Calculated properties

dissociation of adsorbed Al(CH<sub>3</sub>O)(CH<sub>3</sub>) into adsorbed Al(CH<sub>3</sub>O) and CH<sub>3</sub> on the Al-terminated Al<sub>3</sub>Ta(110) surface
functional: RPBE//rev-vdW-DF2
remark: this method puts whole depositions too far uphill
reaction energy (each species adsorbed separately): 0.92 eV